{"compound": "Zr5Sn2Si2", "space_group": "Cmce", "method": "DFT (r2SCAN)", "reflectivity at 450 nm [%]": 44, "reflectivity at 550 nm [%]": 46, "reflectivity at 633 nm [%]": 46, "reflectivity at 650 nm [%]": 47}
{"compound": "Ac2MgZrO6", "space_group": "P2_1/c", "method": "DFT (r2SCAN)", "main component V_zz of the EFG tensor at Zr [×10²¹ V/m²]": -1.38, "(V_xx − V_yy)/V_zz at the Zr site": 0.89, "absolute value of eQV_zz/h at the zirconium nucleus [MHz]": 5.89, "highest Zr NQR frequency [MHz]": 1.58}
{"compound": "Cs2LaPrS4", "space_group": "P2/m", "method": "r2SCAN+rVV10 shifted to the HSE06 gap", "n(0)": 2.16, "electronic contribution to the dielectric constant": 4.65, "n(589 nm)": 2.26, "birefringence Δn at long wavelengths": 0.079, "birefringence (λ = 589 nm)": 0.100, "V-number": 14}
{"compound": "Zr4PtAu", "space_group": "P4/mcc", "method": "DFT (r2SCAN)", "zirconium 4d occupation number per atom": 3.1, "barycentre of the filled part of the Zr 4d band referenced to the Fermi energy [eV]": -1.50, "platinum 5d occupation number per atom": 8.8, "barycentre of the filled part of the Pt 5d band referenced to the Fermi energy [eV]": -4.28, "gold 5d occupation number per atom": 9.5, "barycentre of the filled part of the Au 5d band referenced to the Fermi energy [eV]": -5.66}
{"compound": "Eu5Nb4O15", "space_group": "P-3m1", "method": "DFT (r2SCAN)", "cell volume per atom [Å³/atom]": 13.1}
{"compound": "Y6Al2Sb", "space_group": "Immm", "method": "DFT (r2SCAN)", "magnetization M [μB/atom]": 0.00}
{"compound": "Cu5GaGe", "space_group": "Cmcm", "method": "DFT (r2SCAN)", "cell volume per atom [Å³/atom]": 13.1}
{"compound": "Ba3ScHf2O9", "space_group": "P-3m1", "method": "DFT (r2SCAN)", "net spin moment with SOC [μB per formula unit]": 0.99}
{"compound": "Y2Mg2Fe", "space_group": "I4/mmm", "method": "DFT (r2SCAN)", "mean atomic spin moment of iron including its induced spin density [Bohr magnetons]": 1.92}
{"compound": "LaRhPdAs2", "space_group": "P4/nmm", "method": "DFT (r2SCAN)", "unscreened plasma frequency [eV]": 3.99, "v_F,rms [×10⁵ m/s]": 5.47, "figure of merit ρ_0λ [×10⁻¹⁶ Ω m²]": 17.9, "minimum plasma frequency [eV]": 2.46, "Drude plasma energy (maximum over directions) [eV]": 4.56, "ρλ product along the best axis [×10⁻¹⁶ Ω m²]": 13.7}
{"compound": "Zr5Al2C3", "space_group": "R-3m", "method": "DFT (r2SCAN)", "interband contribution to ε_2 at 0.5 eV": 34, "interband contribution to ε_2 at 0.75 eV": 27, "interband contribution to ε_2 at 1 eV": 21, "interband contribution to ε_2 at 1.25 eV": 18, "interband contribution to ε_2 at 1.5 eV": 18, "interband contribution to ε_2 at 2 eV": 13}
{"compound": "GdPtSbO6", "space_group": "P312", "method": "DFT (r2SCAN)", "gadolinium 5d occupation number per atom": 1.0, "occupied Gd 5d band center relative to the valence band maximum [eV]": -3.69, "gadolinium 4f occupation number per atom": 7.1, "occupied Gd 4f band center relative to the valence band maximum [eV]": -3.22, "platinum 5d occupation number per atom": 7.6, "occupied Pt 5d band center relative to the valence band maximum [eV]": -3.50}
{"compound": "Ba2Cu4USe6", "space_group": "P21/c", "method": "DFT (r2SCAN)", "electron effective mass m_e* along the b direction [mₑ]": 2.6, "electron mass in a direction 6° away from the perpendicular to the b–c plane [mₑ]": 3.3, "electron effective mass along a direction 6° from [001] [mₑ]": 5.6}
{"compound": "H4B2O4", "space_group": "P21/c", "method": "r2SCAN+rVV10", "hydrogen 1s occupation number per atom": 0.4, "occupied H 1s band center relative to the valence band maximum [eV]": -6.90, "boron 2p occupation number per atom": 1.4, "occupied B 2p band center relative to the valence band maximum [eV]": -3.57, "oxygen 2p occupation number per atom": 4.9, "occupied O 2p band center relative to the valence band maximum [eV]": -3.71}
{"compound": "Ac3Mg2TaO9", "space_group": "P-3m1", "method": "DFT (r2SCAN)", "average Bader volume of Mg [Å3]": 4.2, "average Bader volume of Ac [Å3]": 20.7, "average Bader volume of Ta [Å3]": 8.5, "average Bader volume of O [Å3]": 13.0}
{"compound": "ScHfTi", "space_group": "P-6m2", "method": "DFT (r2SCAN)", "site-resolved magnetic moment (Sc) [Bohr magnetons]": -0.05, "site-resolved magnetic moment (Hf) [Bohr magnetons]": -0.08, "site-resolved magnetic moment (Ti) [Bohr magnetons]": 0.59}